Simulation summary

C₃Cr₂Nb₂ [C2/m, no. 12], (311̄) slab, Cr termination above Nb₂C₃ / r2SCAN / tensile surface stress τ averaged over in-plane directions 2.2 N/m
CoIn₅Sm [P4/mmm, no. 123], (112) slab, 2 In termination above SmCoIn / r2SCAN / tensile surface stress τ averaged over in-plane directions 1.9 N/m
B₃V [C2/m, no. 12], (111) slab, B termination above B and V / r2SCAN / tensile surface stress τ averaged over in-plane directions 0.9 N/m
HoPt₂Si [Pnma, no. 62], (100) slab, Ho termination above Si / r2SCAN / tensile surface stress τ averaged over in-plane directions 1.8 N/m
B₇CrNb₃ [Cmcm, no. 63], (113) slab, B termination above NbCrB₄ / r2SCAN / tensile surface stress τ averaged over in-plane directions 3.7 N/m
Ca₆In₂O [Fm3̄m, no. 225], (111) slab, Ca₃In termination above O / r2SCAN / tensile surface stress τ averaged over in-plane directions 0.2 N/m
InPdSr [Pnma, no. 62], (001) slab, In termination above Pd / r2SCAN / tensile surface stress τ averaged over in-plane directions 0.2 N/m
Ca₂CuGaRh [Imm2, no. 44], (110) slab, half a plane of Ga termination above Ca / r2SCAN / tensile surface stress τ averaged over in-plane directions 1.4 N/m
AsCuLi₂ [P6₃/mmc, no. 194], (0001) slab, Li termination above CuAs / r2SCAN / tensile surface stress τ averaged over in-plane directions 0.6 N/m
HfN₄Sc₅ [C2/m, no. 12], (001) slab, half a plane of Sc termination above Sc and N / r2SCAN / tensile surface stress τ averaged over in-plane directions 0.9 N/m
BCo₆Ge₂ [Amm2, no. 38], (010) slab, Co termination above Ge / r2SCAN / tensile surface stress τ averaged over in-plane directions 2.8 N/m
Ti9Se2 [Pbam], (100) surface, ending in half a plane of Ti over half a plane of Ti, half a plane of Ti, half a plane of Ti and Se / r2SCAN / tensile surface stress τ averaged over in-plane directions 1.1 N/m